Calculations on interstitial H near the interface of nitrided SiO2 on 4H-SiC(11-20) (6.8 Å into the 4H-SiC from interface 2, bonded to 1 C at charge +1, bonded to 4 Si at charge -1) with HSE06 (remark: one site in one model) yield a net spin moment (charge state -1) of 0.00 μB, a length of the H atom's shortest bond, to Si (charge state -1) of 1.779 Å and an intrinsic atomic orbital (IAO) charge of the H atom (charge state -1) of -0.31 e.

Calculations on Co interstitial inside the layer of free-standing monolayer 2H-MoTe<sub>2</sub> with HSE06 (remark: such sites, shapes and spins missed their lab check) yield a net spin moment (charge 0) of 1 μB, a distance from the Co atom to its nearest neighbour, Mo (charge 0) of 2.35 Å, a Bader charge of the Co atom (charge 0) of -0.05 e, a distance from the Co atom to its nearest neighbour, Mo (charge -1) of 2.42 Å, a Bader charge of the Co atom (charge -1) of 0.15 e and a distance from the Co atom to its nearest neighbour, Mo (charge -2) of 2.43 Å.